Simulation summary

| crystal | symmetry | system | functional | remark | surface energy [J/m2] |
|---|---|---|---|---|---|
| Pb2AcBr2F5 | P4/nmm | (101) surface | r²SCAN+rVV10 | - | 0.55 |
| Ba2MgS3(101) surface | No. 62 | - | r²SCAN+rVV10 | - | 0.70 |
| Mg3CdS4(221) surface | No. 215 | - | DFT (r2SCAN) | may be polar | 0.87 |
| CdAlBS4(100) surface | No. 82 | - | r²SCAN+rVV10 | - | 0.60 |
| Ba5Ru2O9(O2) | No. 15 | (001) surface plane | r²SCAN+rVV10 | - | 0.90 |
| Na2Sr4(O2)5(10-2) surface | No. 12 | - | DFT (r2SCAN) | perhaps lowered by a distortion | 0.42 |
| Sr3SbI3(411) surface | No. 214 | - | DFT (r2SCAN) | - | 0.33 |
| Ti5Si(10-11) surface | No. 155 | - | DFT (r2SCAN) | - | 2.22 |